According to r2SCAN, Ti6CoRh in I4/mmm has an elastic constant C11 of 218 GPa, an elastic constant C12 of 113 GPa, an elastic constant C13 of 104 GPa, an elastic constant C33 of 182 GPa, an elastic constant C44 of 85.2 GPa and an elastic constant C66 of 86.7 GPa.
At the r²SCAN+rVV10 level, monoclinic Ta2PdSe4S2 in #12 shows an elastic constant C46 of -2.5 GPa.